| Crystal | Symmetry | System | Theory | Result |
|---|---|---|---|---|
| GaAlPAs | R3m | -2% uniaxial strain along [0001] | SCAN0 | calculated E_g^dir 2.878 eV; E(ε) − E(0) 4.135 meV/atom; uniaxial stress (tension positive) -3.149 GPa |
| In2Ga3P2As3 | Imm2, #44 | (001)-plane biaxial strain: +1% | DFT-HSE06 | calculated E_g^dir 1.051 eV; E(ε) − E(0) 1.648 meV/atom; direction-averaged in-plane stress σ_ip (positive for tension) 1.087 GPa |
| molybdenum bromide (MoBr6) | P-31m, #162 | at 3 GPa | HISS | calculated E_g^dir 0.700 eV |
| strontium lead telluride (SrPb3Te4) | Cmmm, #65 | - | DFT-HSE06 | calculated E_g^dir 1.469 eV |
| Cs2SrCdCl6 | Fm-3m | -1.6% biaxial strain in the (110) plane | DD-PBE0 | calculated E_g^dir 7.503 eV |
| K2TeBr4I2 | I4/m, #87 | (001)-plane biaxial strain: -3% | DFT-HSE06 | calculated E_g^dir 2.709 eV |
| ScCuOS | R-3m, #166 | - | evGW0@r²SCAN | calculated E_g^dir 2.603 eV |
| Pb3Ge2Se2Te3 | Imm2, #44 | - | TPSSh | calculated E_g^dir 0.896 eV |